Relaxed structures from a DFT study of a Si vacancy near the interface of pseudomorphic Si on Si0.75Ge0.25(001)

They can include metastable forms and reference structures, such as a clean host or a free molecule. Learned potentials proposed many of the starting structures, and made any amorphous part.

A periodic cell (Ge60Si419, charge -1, net moment 3 μB), relaxed in HSE06:
479
Lattice="12.287 12.287 0 -12.287 12.287 0 0 0 32.6992" pbc="T T T"
Si -0.615 1.87 0.697
Ge -1.845 5.523 0.72
Si 1.849 6.742 0.715
Si -6.768 8 0.71
Si 5.52 7.995 0.712
Ge -3.082 9.219 0.719
Ge 9.204 9.214 0.721
Ge 0.635 10.403 0.696
Si -7.978 11.671 0.72
Si 4.309 11.67 0.719
Si -4.3 12.89 0.692
Si 7.988 12.888 0.69
Si -0.618 14.158 0.698
Si -9.221 15.344 0.716
Si 3.065 15.346 0.714
Si -5.546 16.611 0.695
Si 6.741 16.614 0.692
Ge -1.849 17.809 0.72
Si 1.846 19.031 0.711
Ge 0.636 22.69 0.695
Si -6.124 6.166 2.048
Ge 0.016 0.025 2.086
Si -1.211 3.664 2.104
Si 2.432 4.891 2.06
Si 6.162 6.161 2.054
Si -2.444 7.375 2.117
Si 1.244 8.554 2.105
Si -7.385 9.828 2.085
Si 4.902 9.826 2.083
Si -3.74 11.08 2.086
Si 8.549 11.078 2.084
Ge 0.009 12.312 2.087
Si -8.591 13.512 2.078
Si 3.692 13.512 2.075
Ge -4.912 14.75 2.082
Ge 7.378 14.751 2.077
Si -1.221 15.95 2.105
Si 2.427 17.181 2.055
Si -2.45 19.656 2.123
Si 1.242 20.841 2.104
Ge 4.293 5.535 3.435
Si -4.303 6.774 3.423
Si 5.519 14.097 3.448
Si 0.606 16.601 3.446
Ge 4.287 17.836 3.425
Si -4.306 19.045 3.435
Si -3.036 3.056 3.464
Si 0.615 4.309 3.454
Si -0.596 7.964 3.466
Si -9.22 9.221 3.454
Si 3.07 9.216 3.455
Si 6.732 10.444 3.45
Si -5.558 10.452 3.453
Ge -1.891 11.678 3.493
Ge 10.402 11.674 3.485
Si -10.4 12.901 3.46
Si 1.881 12.901 3.455
Si -6.767 14.095 3.457
Si -3.042 15.341 3.472
Si -0.599 20.251 3.464
Ge -3.673 4.924 4.831
Si 0.01 6.13 4.837
Si 3.646 7.381 4.82
Si -4.925 8.596 4.766
Si 7.361 8.588 4.769
Si -1.213 9.796 4.807
Si -9.789 11.078 4.807
Si 2.49 11.074 4.801
Si -6.143 12.289 4.83
Si 6.145 12.287 4.817
Ge 1.216 14.742 4.849
Si 0.001 18.417 4.837
Si 3.644 19.677 4.82
Si -1.209 22.083 4.808
Ge 1.239 2.453 4.863
Si -2.494 13.543 4.888
Si 9.814 13.543 4.874
Ge -7.367 15.937 4.875
Ge 4.914 15.945 4.855
Ge -3.694 17.189 4.857
Si -0.64 1.841 6.243
Si -1.805 5.514 6.223
Si 1.846 6.732 6.199
Ge 5.533 7.939 6.18
Ge -6.758 7.965 6.178
Ge -3.07 9.167 6.175
Ge 0.626 10.461 6.193
Si -7.987 11.742 6.187
Si 4.302 11.719 6.17
Si 7.961 12.935 6.191
Si -4.347 12.952 6.223
Si -0.654 14.129 6.244
Si 6.77 16.58 6.233
Si -1.812 17.793 6.224
Si 1.837 19.031 6.193
Ge -3.067 21.446 6.172
Ge 0.63 22.754 6.192
Si -9.202 15.333 6.291
Si 3.056 15.363 6.255
Si -5.521 16.516 6.289
Si 1.223 8.57 7.54
Si 1.224 20.865 7.542
Si 0.009 0.032 7.606
Si -1.223 3.684 7.6
Si 2.466 4.908 7.588
Si -2.476 7.315 7.577
Ge -7.345 9.893 7.562
Ge 4.928 9.867 7.558
Ge -3.683 11.08 7.573
Ge 8.62 11.077 7.572
Si -0.005 12.314 7.604
Si -8.534 13.522 7.634
Si 3.689 13.521 7.578
Si 7.372 14.751 7.579
Si -1.241 15.965 7.606
Si 2.45 17.209 7.583
Si -6.152 18.368 7.59
Si 6.137 18.399 7.583
Si -2.476 19.595 7.58
Si -5.005 14.684 7.682
Si -4.318 6.736 8.924
Si -10.413 12.929 8.93
Si 1.849 12.919 8.938
Si 5.527 14.16 8.928
Si -3.107 15.329 8.936
Si 9.209 15.355 8.946
Si 0.616 16.59 8.949
Si 4.301 17.785 8.937
Si -4.311 18.983 8.925
Ge 3.038 21.531 8.946
Si 0.627 4.301 8.951
Si 4.324 5.426 8.953
Ge -0.625 7.989 8.953
Ge 3.038 9.21 8.953
Si 6.774 10.448 8.951
Si -5.544 10.559 8.976
Si -1.824 11.69 8.971
Si 10.475 11.687 8.972
Ge -0.624 20.276 8.95
Ge -6.191 12.629 10.09
Si 1.279 2.472 10.297
Si -3.728 4.905 10.288
Si 0.03 6.13 10.321
Ge 3.704 7.299 10.341
Ge -4.921 8.637 10.298
Ge 7.385 8.575 10.313
Si -1.237 9.859 10.346
Si -9.879 11.105 10.316
Si 2.398 11.081 10.31
Ge 6.175 12.314 10.315
Si -2.476 13.515 10.31
Si 9.824 13.517 10.305
Si 1.265 14.762 10.296
Si -7.336 15.857 10.281
Si 4.911 15.969 10.32
Si -3.728 17.159 10.293
Si 0.026 18.418 10.324
Ge 3.694 19.632 10.342
Si -1.229 22.144 10.35
Ge -7.968 11.752 11.608
Ge -0.582 1.816 11.669
Ge -1.873 5.566 11.661
Si 1.831 6.727 11.721
Si 5.551 7.934 11.722
Si -6.735 7.964 11.717
Si 9.224 9.247 11.706
Si -3.075 9.26 11.701
Si 0.61 10.437 11.696
Ge 4.258 11.684 11.69
Si -4.324 12.935 11.65
Si 8.028 12.925 11.716
Ge -0.593 14.099 11.669
Si -9.187 15.368 11.669
Si 3.072 15.372 11.686
Si -5.555 16.564 11.665
Si 6.749 16.591 11.68
Ge -1.877 17.844 11.659
Si 1.827 19.025 11.719
Si 0.62 22.731 11.693
Si 1.252 8.601 13.037
Si -3.703 11.103 13.036
Si -8.643 13.536 13.05
Si -4.891 14.76 13.03
Si 7.39 14.77 13.042
Si 1.253 20.896 13.039
Ge -1.228 3.696 13.092
Si 2.477 4.9 13.059
Si -2.506 7.417 13.051
Ge -7.358 9.848 13.059
Ge 4.925 9.796 13.098
Si 8.61 11.075 13.071
Si 0.008 12.247 13.079
Si 3.641 13.54 13.065
Ge -1.23 15.98 13.094
Si 2.471 17.2 13.066
Si -6.132 18.392 13.069
Si 6.151 18.418 13.07
Si -2.501 19.693 13.058
Si 0.013 24.534 13.08
Si 0.658 4.298 14.427
Si 4.305 5.526 14.43
Si -4.31 6.771 14.433
Ge -0.629 8.024 14.414
Si -5.494 10.465 14.443
Si -1.856 11.671 14.406
Si 10.451 11.664 14.425
Si -10.436 12.866 14.42
Si 1.842 12.864 14.426
Ge -6.76 14.138 14.42
Ge 5.526 14.138 14.433
Si -3.115 15.39 14.443
Si 9.177 15.393 14.446
Si 0.654 16.586 14.43
Si 4.304 17.824 14.431
Si -4.31 19.051 14.434
Ge -0.624 20.31 14.416
Si 3.059 21.497 14.439
Si 3.046 9.188 14.46
Si 6.794 10.453 14.458
Ge 1.243 2.439 15.813
Si -3.697 4.94 15.804
Ge 0.018 6.131 15.823
Si 3.693 7.36 15.802
Si -4.909 8.613 15.792
Si 7.382 8.602 15.801
Si -1.249 9.872 15.81
Si -9.832 11.047 15.796
Si 2.453 11.043 15.799
Si -6.147 12.27 15.814
Si 6.14 12.265 15.82
Ge -2.481 13.522 15.805
Ge 9.807 13.521 15.808
Ge 1.242 14.728 15.817
Si -7.368 16.001 15.816
Si 4.917 16.009 15.818
Si -3.696 17.222 15.805
Ge 0.02 18.419 15.827
Si 3.695 19.665 15.791
Si -1.24 22.151 15.823
Si -6.752 7.998 17.148
Si -0.622 1.847 17.203
Si -1.867 5.519 17.182
Si 1.881 6.766 17.194
Si 5.534 7.993 17.152
Si -3.076 9.22 17.161
Si 9.214 9.217 17.168
Si 0.606 10.457 17.159
Si -7.994 11.665 17.156
Si 4.29 11.663 17.159
Si -4.338 12.889 17.19
Si 7.951 12.889 17.193
Si -0.625 14.133 17.203
Si -9.18 15.371 17.187
Si 3.106 15.372 17.188
Si -5.529 16.603 17.165
Si 6.759 16.606 17.166
Si -1.867 17.805 17.183
Si 1.886 19.059 17.189
Si 0.614 22.743 17.163
Si 0 0 18.532
Si -1.239 3.689 18.539
Si 2.467 4.915 18.538
Si -6.144 6.159 18.517
Si 6.144 6.155 18.519
Si -2.46 7.378 18.519
Si 1.231 8.614 18.518
Si -7.375 9.83 18.515
Si 4.912 9.827 18.516
Si -3.695 11.052 18.529
Si 8.593 11.051 18.532
Si -0.001 12.287 18.532
Si -8.591 13.512 18.52
Si 3.696 13.513 18.521
Si -4.923 14.753 18.521
Si 7.364 14.753 18.522
Si -1.238 15.976 18.54
Si 2.469 17.208 18.536
Si -2.458 19.662 18.523
Si 1.235 20.9 18.521
Si 0.614 4.306 19.879
Si 4.308 5.535 19.883
Si -4.302 6.766 19.874
Si -0.613 7.989 19.869
Si -9.213 9.223 19.877
Si 3.071 9.223 19.875
Si -5.536 10.44 19.878
Si 6.751 10.439 19.879
Si -1.848 11.669 19.877
Si 10.441 11.669 19.878
Si -10.439 12.906 19.874
Si 1.847 12.906 19.874
Si -6.757 14.131 19.88
Si 5.53 14.132 19.881
Si -3.081 15.356 19.882
Si 9.206 15.357 19.883
Si 0.615 16.595 19.877
Si 4.31 17.824 19.882
Si -4.302 19.051 19.876
Si -0.61 20.275 19.871
Si 1.228 2.46 21.227
Si -3.691 4.919 21.226
Si 0 6.149 21.227
Si 3.684 7.378 21.229
Si -4.919 8.602 21.232
Si 7.369 8.601 21.233
Si -1.23 9.828 21.227
Si -9.827 11.064 21.229
Si 2.46 11.064 21.228
Si -6.142 12.287 21.229
Si 6.145 12.287 21.229
Si -2.461 13.513 21.23
Si 9.826 13.513 21.23
Si 1.229 14.749 21.226
Si -7.371 15.975 21.231
Si 4.916 15.976 21.231
Si -3.691 17.205 21.228
Si 0.001 18.435 21.229
Si 3.686 19.665 21.23
Si -1.229 22.114 21.228
Si -0.615 1.844 22.578
Si 3.07 3.076 22.58
Si -1.845 5.531 22.577
Si 1.842 6.762 22.58
Si -6.76 7.988 22.584
Si 5.526 7.988 22.583
Si -3.073 9.215 22.581
Si 9.215 9.215 22.582
Si 0.614 10.447 22.577
Si -7.986 11.677 22.582
Si 4.301 11.677 22.581
Si -4.301 12.898 22.583
Si 7.987 12.898 22.583
Si -0.615 14.131 22.577
Si 3.07 15.363 22.579
Si -5.529 16.588 22.583
Si 6.758 16.588 22.583
Si -1.844 17.818 22.578
Si 1.843 19.049 22.581
Si 0.614 22.733 22.578
Si -0.002 0.002 23.931
Si -1.23 3.688 23.93
Si 2.455 4.918 23.931
Si -6.145 6.144 23.934
Si 6.141 6.144 23.933
Si -2.458 7.372 23.932
Si 1.227 8.605 23.932
Si -7.372 9.833 23.933
Si 4.914 9.832 23.933
Si -3.685 11.057 23.935
Si 8.602 11.057 23.936
Si -0.001 12.289 23.93
Si -8.602 13.52 23.931
Si 3.685 13.52 23.931
Si -4.914 14.743 23.932
Si 7.373 14.743 23.932
Si -1.23 15.974 23.93
Si 2.455 17.205 23.932
Si -2.458 19.658 23.932
Si 1.227 20.891 23.932
Si -3.072 3.07 25.284
Si 0.612 4.303 25.283
Si 4.298 5.529 25.283
Si -4.3 6.756 25.284
Si -0.616 7.988 25.284
Si -9.216 9.219 25.283
Si 3.071 9.219 25.282
Si -5.53 10.443 25.285
Si 6.757 10.443 25.285
Si -1.842 11.674 25.286
Si 10.444 11.674 25.287
Si -10.446 12.905 25.283
Si 1.842 12.905 25.282
Si -6.759 14.13 25.283
Si 5.528 14.13 25.283
Si -3.072 15.357 25.284
Si 0.613 16.59 25.283
Si 4.299 17.816 25.283
Si -4.301 19.043 25.284
Si -0.616 20.275 25.284
Si 1.228 2.461 26.636
Si -3.689 4.911 26.636
Si -0.002 6.145 26.637
Si 3.684 7.374 26.631
Si -4.913 8.599 26.635
Si 7.373 8.599 26.635
Si -1.228 9.83 26.637
Si -9.83 11.062 26.634
Si 2.457 11.062 26.634
Si -6.146 12.287 26.635
Si 6.141 12.287 26.635
Si -2.457 13.517 26.639
Si 9.83 13.517 26.64
Si 1.228 14.748 26.636
Si -7.374 15.972 26.633
Si 4.914 15.972 26.634
Si -3.689 17.198 26.636
Si -0.003 18.431 26.637
Si 3.684 19.661 26.631
Si -1.229 22.117 26.637
Si -0.613 1.846 27.991
Si 3.073 3.073 27.987
Si -1.846 5.525 27.987
Si 1.844 6.76 27.985
Si -6.758 7.983 27.981
Si 5.529 7.983 27.981
Si -3.072 9.217 27.989
Si 9.214 9.216 27.988
Si 0.617 10.445 27.986
Si -7.989 11.674 27.989
Si 4.298 11.674 27.989
Si -4.305 12.901 27.987
Si 7.982 12.901 27.988
Si -0.613 14.133 27.991
Si 3.073 15.36 27.987
Si -5.533 16.583 27.988
Si 6.754 16.584 27.988
Si -1.847 17.812 27.987
Si 1.843 19.047 27.985
Si 0.616 22.732 27.986
Si -1.229 3.687 29.347
Si 2.459 4.918 29.336
Si 6.134 6.139 29.336
Si -2.463 7.368 29.335
Si 1.233 8.603 29.338
Si -7.37 9.825 29.331
Si 4.917 9.825 29.331
Si -3.687 11.061 29.341
Si 8.599 11.06 29.341
Si -12.282 12.288 29.338
Si 0.005 12.288 29.337
Si -8.601 13.519 29.342
Si 3.685 13.519 29.342
Si -4.922 14.74 29.342
Si 7.366 14.74 29.342
Si -1.23 15.974 29.347
Si 2.458 17.205 29.336
Si 6.135 18.427 29.336
Si -2.464 19.655 29.335
Si 1.232 20.891 29.338
Si 0.622 4.303 30.692
Si 4.295 5.529 30.699
Si -4.312 6.757 30.683
Si -0.615 7.98 30.678
Si -9.205 9.209 30.688
Si 3.083 9.208 30.69
Si -5.534 10.444 30.688
Si 6.752 10.443 30.688
Si -1.839 11.68 30.686
Si 10.447 11.678 30.687
Si -10.442 12.901 30.695
Si 1.845 12.901 30.695
Si -6.763 14.13 30.703
Si 5.524 14.13 30.702
Si -3.079 15.353 30.693
Si 9.208 15.353 30.693
Si 0.621 16.59 30.691
Si 4.295 17.817 30.698
Si -4.312 19.043 30.683
Si -0.617 20.267 30.677
Si 1.232 2.459 32.046
Si -3.713 4.91 32.029
Si 0.022 6.153 32.037
Si -4.945 8.593 32.033
Si 7.34 8.591 32.034
Si -1.232 9.824 32.011
Si -9.789 11.061 32.031
Si 2.497 11.061 32.031
Si 6.142 12.282 32.049
Si 1.229 14.746 32.047
Si -3.716 17.196 32.029
Si 0.018 18.44 32.036
Si -1.233 22.11 32.013
Si 3.684 7.37 32.059
Si -6.145 12.282 32.05
Si -2.455 13.515 32.051
Si 9.833 13.515 32.051
Si -7.386 15.973 32.056
Si 4.901 15.974 32.055
Si 3.684 19.658 32.058

A periodic cell (Ge60Si419, charge -2), relaxed in HSE06:
479
Lattice="12.287 12.287 0 -12.287 12.287 0 0 0 32.6992" pbc="T T T"
Si -0.629 1.866 0.697
Si 3.054 3.055 0.72
Ge -1.861 5.523 0.716
Si 1.834 6.745 0.711
Si -6.783 7.992 0.71
Si 5.511 7.995 0.718
Ge -3.093 9.221 0.724
Ge 0.6 10.417 0.724
Si -7.993 11.666 0.726
Si 4.289 11.672 0.729
Si -4.318 12.889 0.704
Si 7.974 12.884 0.694
Si -0.649 14.157 0.726
Si 3.045 15.342 0.724
Si -5.56 16.606 0.707
Si 6.727 16.608 0.695
Ge -1.874 17.793 0.748
Si 1.827 19.019 0.718
Ge 0.619 22.676 0.704
Ge 9.183 9.186 0.751
Ge 0.002 0.019 2.085
Si -1.229 3.665 2.098
Si 2.415 4.896 2.054
Si -6.14 6.159 2.051
Si 6.15 6.162 2.061
Si -2.457 7.373 2.116
Si 1.229 8.556 2.105
Si -7.403 9.816 2.085
Si 4.888 9.827 2.087
Si -3.757 11.076 2.095
Si 8.536 11.073 2.087
Ge -0.051 12.318 2.138
Si -8.602 13.51 2.083
Si 3.664 13.51 2.09
Ge -4.936 14.745 2.101
Ge 7.362 14.746 2.083
Si 2.401 17.171 2.069
Si 1.217 20.822 2.114
Si -1.267 15.935 2.151
Si -2.49 19.619 2.172
Si 0.595 4.314 3.441
Ge 4.275 5.547 3.423
Si -4.315 6.767 3.423
Si -5.574 10.441 3.446
Ge 4.269 17.828 3.43
Si -3.047 3.051 3.465
Si -0.61 7.968 3.464
Si 3.053 9.223 3.457
Si 6.721 10.441 3.451
Ge 10.391 11.666 3.488
Si -10.418 12.897 3.455
Si 1.846 12.906 3.476
Si -6.788 14.09 3.475
Si 5.5 14.093 3.454
Si -3.094 15.324 3.535
Si 0.577 16.592 3.465
Si -4.347 18.987 3.505
Si -0.624 20.23 3.484
Si 3.046 21.494 3.452
Ge -1.97 11.707 3.569
Ge 1.21 2.46 4.841
Ge -3.684 4.919 4.832
Si 0.001 6.135 4.833
Si 3.637 7.39 4.817
Si -4.936 8.588 4.764
Si 7.351 8.588 4.771
Si -1.23 9.797 4.809
Si -9.806 11.065 4.794
Si 2.474 11.077 4.808
Si -6.147 12.267 4.828
Si 6.135 12.284 4.82
Si 3.623 19.665 4.826
Si -1.222 22.077 4.815
Si 9.805 13.538 4.875
Ge 1.158 14.736 4.881
Ge 4.888 15.939 4.863
Ge -7.395 15.959 4.865
Si -0.045 18.393 4.865
Si -2.646 13.549 5.019
Ge -3.803 17.105 4.986
Si -8.007 11.745 6.148
Si -0.643 1.837 6.235
Si -1.808 5.51 6.22
Si 1.84 6.737 6.196
Ge -6.773 7.963 6.177
Ge 5.525 7.956 6.175
Ge -3.077 9.159 6.172
Ge 0.608 10.467 6.198
Si 4.291 11.726 6.172
Si 7.956 12.931 6.191
Si -9.234 15.335 6.241
Si 6.755 16.575 6.232
Si 1.81 19.018 6.199
Ge -3.076 21.439 6.177
Ge 0.624 22.751 6.186
Si -0.731 14.131 6.279
Si 3.022 15.36 6.263
Si -1.865 17.755 6.26
Si -4.557 13.019 6.416
Si -5.663 16.381 6.47
Si 1.222 8.577 7.537
Ge -7.34 9.908 7.548
Si -8.288 13.626 7.549
Si 1.222 20.866 7.54
Si -1.212 3.682 7.593
Si 2.482 4.914 7.571
Si -2.479 7.308 7.573
Ge 4.936 9.883 7.558
Ge -3.691 11.076 7.556
Ge 8.652 11.086 7.573
Si -12.19 12.348 7.598
Si -0.028 12.318 7.614
Si 3.679 13.525 7.582
Si 7.373 14.749 7.578
Si 2.395 17.194 7.596
Si -6.172 18.391 7.579
Si 6.118 18.391 7.581
Si -2.489 19.588 7.59
Si -1.399 15.917 7.672
Si -5.784 14.486 8.183
Si 0.648 4.306 8.934
Si -4.315 6.699 8.918
Ge -0.625 7.989 8.95
Ge -9.236 9.245 8.93
Ge 3.038 9.237 8.95
Si 6.796 10.457 8.948
Si 1.836 12.93 8.938
Si -10.247 12.986 8.854
Si 5.527 14.162 8.926
Si 9.223 15.343 8.937
Si 4.274 17.776 8.932
Si -4.322 18.973 8.93
Ge -0.624 20.274 8.947
Si 4.319 5.498 8.956
Si -5.496 10.463 8.972
Si -1.844 11.693 8.979
Si 10.538 11.702 8.954
Si -3.366 15.253 8.959
Si 0.534 16.568 8.952
Ge -5.982 12.548 10.051
Si -7.141 15.883 10.082
Si 1.358 2.478 10.252
Si -3.712 4.885 10.284
Si 0.046 6.13 10.311
Ge 3.7 7.342 10.343
Ge -4.896 8.576 10.307
Ge 7.4 8.58 10.309
Si -1.233 9.861 10.344
Si -9.826 11.143 10.266
Si 2.399 11.099 10.308
Ge 6.191 12.321 10.311
Si -2.47 13.536 10.316
Si 9.863 13.515 10.293
Si 1.263 14.772 10.299
Si 4.915 15.972 10.317
Si -3.709 17.158 10.307
Si 0.031 18.421 10.324
Ge 3.703 19.636 10.335
Si -1.199 22.155 10.339
Ge -7.893 11.795 11.53
Si -9.041 15.376 11.538
Ge -0.52 1.822 11.632
Ge -1.854 5.562 11.651
Si 1.843 6.736 11.717
Si -6.723 7.952 11.715
Si 5.562 7.951 11.722
Si -3.058 9.246 11.705
Si 9.246 9.258 11.695
Si 0.617 10.439 11.694
Ge 4.269 11.694 11.684
Si -4.253 12.906 11.699
Si 8.056 12.93 11.704
Ge -0.582 14.099 11.669
Si 3.078 15.379 11.682
Si -5.538 16.609 11.667
Si 6.759 16.589 11.674
Ge -1.862 17.857 11.659
Si 1.839 19.031 11.709
Si 0.668 22.756 11.659
Si 2.551 4.88 12.987
Si 1.263 8.604 13.037
Ge -7.32 9.878 13.014
Si -8.587 13.564 12.987
Si -4.876 14.773 13.009
Si 7.412 14.771 13.033
Si 1.28 20.916 13.015
Ge -1.189 3.69 13.068
Si -6.125 6.126 13.071
Si -2.486 7.408 13.05
Ge 4.938 9.809 13.097
Si -3.664 11.079 13.068
Si 8.63 11.082 13.063
Si 0.022 12.249 13.08
Si -12.242 12.257 13.057
Si 3.654 13.548 13.06
Ge -1.217 15.986 13.088
Si 2.482 17.208 13.062
Si -6.115 18.414 13.077
Si -2.48 19.707 13.053
Si -3.079 3.108 14.427
Si 0.718 4.291 14.376
Si 4.322 5.535 14.421
Si -4.294 6.768 14.429
Ge -0.612 8.022 14.415
Si -9.193 9.231 14.405
Si -5.477 10.46 14.444
Si -1.824 11.662 14.423
Si 10.479 11.674 14.407
Si -10.388 12.881 14.372
Si 1.857 12.867 14.424
Ge -6.734 14.145 14.405
Ge 5.544 14.142 14.425
Si -3.105 15.395 14.432
Si 0.665 16.591 14.425
Si 4.316 17.824 14.429
Si -4.29 19.068 14.432
Ge -0.599 20.329 14.4
Si 3.059 9.194 14.457
Si 6.812 10.463 14.453
Ge 1.276 2.44 15.784
Si -3.675 4.936 15.793
Ge 0.057 6.116 15.794
Si 3.705 7.363 15.796
Si -4.895 8.609 15.791
Si 7.399 8.613 15.8
Si -1.226 9.866 15.822
Si 2.467 11.047 15.799
Si -9.805 11.062 15.766
Si -6.131 12.275 15.803
Si 6.156 12.272 15.816
Ge -2.468 13.527 15.798
Ge 9.828 13.525 15.796
Ge 1.255 14.733 15.812
Si -7.35 16.006 15.803
Si 4.932 16.011 15.814
Si -3.68 17.23 15.796
Ge 0.036 18.432 15.814
Si 3.715 19.68 15.772
Si -1.219 22.163 15.812
Si -6.739 7.998 17.144
Si 5.548 7.997 17.146
Si -7.977 11.67 17.145
Si 0.639 22.757 17.143
Si -0.594 1.852 17.181
Si -1.837 5.515 17.162
Si 1.897 6.766 17.189
Si -3.063 9.219 17.16
Si 0.625 10.457 17.165
Si 4.306 11.666 17.157
Si -4.324 12.892 17.184
Si 7.97 12.894 17.185
Si -0.613 14.138 17.198
Si -9.161 15.374 17.176
Si 3.12 15.375 17.184
Si -5.514 16.608 17.157
Si 6.778 16.606 17.158
Si -1.851 17.814 17.173
Si 1.904 19.072 17.174
Si -3.054 21.515 17.161
Si -1.219 3.688 18.526
Si 2.482 4.915 18.532
Si -6.131 6.158 18.51
Si 6.156 6.157 18.514
Si -2.44 7.372 18.507
Si 1.245 8.611 18.519
Si -7.364 9.834 18.507
Si 4.924 9.829 18.513
Si -3.685 11.054 18.524
Si 8.607 11.057 18.527
Si -12.269 12.293 18.52
Si 0.009 12.29 18.53
Si -8.578 13.515 18.512
Si 3.707 13.515 18.518
Si -4.912 14.756 18.515
Si 7.378 14.755 18.517
Si -1.226 15.983 18.532
Si 2.483 17.217 18.525
Si -2.445 19.669 18.515
Si 1.249 20.911 18.507
Si -3.065 3.071 19.874
Si 0.626 4.307 19.874
Si 4.319 5.537 19.879
Si -4.287 6.764 19.865
Si -0.602 7.989 19.866
Si -9.202 9.227 19.87
Si 3.083 9.222 19.875
Si -5.527 10.442 19.873
Si 6.763 10.443 19.875
Si -1.839 11.671 19.874
Si 10.456 11.675 19.87
Si -10.427 12.911 19.869
Si 1.856 12.909 19.872
Si -6.746 14.134 19.875
Si 5.542 14.134 19.877
Si -3.07 15.361 19.876
Si 0.627 16.602 19.869
Si 4.321 17.825 19.877
Si -4.291 19.056 19.87
Si -0.597 20.283 19.861
Si 1.236 2.462 21.224
Si -3.681 4.918 21.221
Si 0.008 6.148 21.225
Si 3.693 7.377 21.229
Si -4.91 8.601 21.225
Si 7.376 8.603 21.23
Si -1.224 9.828 21.224
Si -9.82 11.067 21.225
Si 2.466 11.065 21.226
Si -6.136 12.289 21.226
Si 6.152 12.288 21.227
Si -2.455 13.516 21.225
Si 9.836 13.515 21.226
Si 1.236 14.753 21.221
Si -7.364 15.976 21.229
Si 4.923 15.977 21.227
Si -3.684 17.208 21.223
Si 0.009 18.441 21.222
Si 3.693 19.667 21.224
Si -1.221 22.119 21.222
Si -0.609 1.845 22.577
Si 3.076 3.077 22.579
Si -1.839 5.531 22.575
Si 1.848 6.762 22.58
Si -6.753 7.989 22.579
Si 5.533 7.989 22.583
Si -3.068 9.216 22.578
Si 0.618 10.447 22.575
Si -7.981 11.678 22.58
Si 4.306 11.678 22.58
Si -4.296 12.9 22.58
Si 7.993 12.899 22.58
Si -0.61 14.135 22.573
Si 3.076 15.365 22.577
Si -5.523 16.59 22.581
Si 6.765 16.589 22.579
Si -1.838 17.822 22.573
Si 1.849 19.052 22.577
Si -3.066 21.505 22.578
Si 0.62 22.736 22.575
Si 0 0.001 23.931
Si -1.228 3.687 23.93
Si 2.457 4.917 23.933
Si -6.144 6.143 23.932
Si 6.144 6.144 23.934
Si -2.457 7.371 23.93
Si 1.229 8.605 23.931
Si -7.371 9.832 23.931
Si 4.916 9.832 23.932
Si -3.684 11.057 23.933
Si 8.603 11.058 23.935
Si 0 12.29 23.928
Si -8.601 13.519 23.932
Si 3.686 13.52 23.93
Si -4.913 14.743 23.931
Si 7.374 14.743 23.931
Si -1.228 15.976 23.927
Si 2.457 17.206 23.93
Si -2.457 19.66 23.931
Si 1.229 20.892 23.931
Si -3.072 3.07 25.285
Si 0.613 4.301 25.286
Si 4.299 5.529 25.285
Si -4.3 6.756 25.284
Si -0.616 7.988 25.284
Si -9.216 9.218 25.283
Si 3.071 9.219 25.283
Si -5.53 10.443 25.285
Si 6.757 10.444 25.287
Si -1.843 11.675 25.285
Si 10.444 11.673 25.288
Si -10.446 12.903 25.285
Si 1.841 12.905 25.282
Si -6.759 14.13 25.283
Si 5.528 14.13 25.283
Si -3.071 15.358 25.283
Si 0.612 16.59 25.282
Si 4.298 17.816 25.283
Si -4.301 19.044 25.286
Si -0.616 20.274 25.285
Si 1.223 2.457 26.64
Si -3.693 4.91 26.637
Si -0.005 6.144 26.639
Si 3.681 7.373 26.633
Si -4.918 8.598 26.635
Si 7.368 8.599 26.639
Si -1.232 9.83 26.637
Si -9.835 11.058 26.637
Si 2.453 11.062 26.635
Si -6.15 12.285 26.637
Si 6.135 12.286 26.639
Si -2.462 13.516 26.64
Si 9.825 13.515 26.642
Si 1.222 14.747 26.636
Si -7.377 15.97 26.636
Si 4.908 15.971 26.636
Si -3.693 17.197 26.637
Si -0.007 18.43 26.638
Si 3.679 19.658 26.634
Si -1.234 22.115 26.64
Si -0.62 1.84 27.997
Si 3.068 3.071 27.99
Si -1.851 5.524 27.989
Si 1.84 6.76 27.988
Si -6.765 7.982 27.983
Si 5.521 7.984 27.988
Si -3.078 9.217 27.989
Si 9.208 9.214 27.993
Si 0.611 10.446 27.989
Si -7.995 11.672 27.992
Si 4.29 11.674 27.994
Si -4.31 12.9 27.989
Si 7.977 12.899 27.991
Si -0.619 14.132 27.993
Si 3.065 15.359 27.991
Si -5.538 16.582 27.991
Si 6.748 16.583 27.99
Si -1.853 17.809 27.99
Si 1.836 19.044 27.99
Si 0.61 22.727 27.991
Si -1.238 3.684 29.349
Si 2.452 4.916 29.339
Si 6.127 6.137 29.34
Si -2.472 7.368 29.336
Si 1.225 8.603 29.341
Si -7.38 9.821 29.335
Si 4.904 9.825 29.341
Si -3.697 11.059 29.344
Si 8.589 11.058 29.346
Si -0.006 12.287 29.342
Si 12.28 12.279 29.347
Si -8.611 13.515 29.347
Si -4.931 14.738 29.346
Si 7.355 14.738 29.345
Si 2.444 17.199 29.344
Si 6.124 18.424 29.339
Si -2.474 19.65 29.34
Si 1.219 20.883 29.346
Si 3.671 13.518 29.35
Si -1.242 15.969 29.352
Si 0.613 4.301 30.693
Si 4.287 5.528 30.703
Si -4.323 6.757 30.685
Si -0.625 7.982 30.679
Si 3.067 9.213 30.703
Si -5.545 10.443 30.693
Si 6.742 10.442 30.696
Si -1.852 11.681 30.692
Si 10.433 11.665 30.7
Si -10.453 12.895 30.7
Si 1.827 12.902 30.707
Si -6.773 14.127 30.708
Si 5.512 14.128 30.707
Si -3.091 15.35 30.701
Si 9.198 15.35 30.694
Si 0.604 16.583 30.703
Si 4.282 17.812 30.701
Si -4.322 19.039 30.691
Si -0.631 20.256 30.689
Si 3.071 21.49 30.694
Si 1.221 2.456 32.049
Si -3.729 4.908 32.028
Si 0.008 6.153 32.035
Si -4.958 8.591 32.038
Si 7.329 8.588 32.04
Si -1.245 9.824 32.016
Si -9.804 11.052 32.039
Si -3.732 17.191 32.04
Si -1.255 22.091 32.032
Si 3.674 7.369 32.064
Si 2.47 11.064 32.051
Si -6.158 12.278 32.057
Si 6.125 12.281 32.057
Si -2.473 13.512 32.062
Si 9.819 13.511 32.053
Si 1.203 14.741 32.067
Si -7.397 15.971 32.062
Si 4.883 15.969 32.062
Si -0.006 18.426 32.054
Si 3.666 19.649 32.063
